Calculated properties

Crystal, Space group, Case, Theory, Remark, Result
hexagonal boron nitride, -, magnesium in an interstitial position, r2SCAN+rVV10, a lower state may be missing, number of unpaired electrons in the +2 charge state 0.0; number of unpaired electrons in the +1 charge state 1; Mg local moment for q = +1 (PAW sphere) 0.09 μ_B
orthorhombic lead zirconium oxide, -, calcium on the zirconium site, DFT (r2SCAN), -, number of unpaired electrons in the -1 charge state 1; number of unpaired electrons in the -2 charge state 0.0
zinc-blende GaSb, F-43m, interstitial Ta, r2SCAN+rVV10, the spin is unsure; a lower state may be missing, number of unpaired electrons in the +2 charge state 3; number of unpaired electrons in the 0 charge state 1; Ta local moment for q = +2 (PAW sphere) 1.41 μ_B; Ta local moment for q = 0 (PAW sphere) 0.44 μ_B
alpha-quartz silicon dioxide, -, silver on the silicon site, DFT (r2SCAN), the spin is unsure, number of unpaired electrons in the +2 charge state 3; number of unpaired electrons in the 0 charge state 1; number of unpaired electrons in the -1 charge state 0.0; number of unpaired electrons in the -2 charge state 1; number of unpaired electrons in the -3 charge state 0.0; Ag local moment for q = +2 (PAW sphere) 0.44 μ_B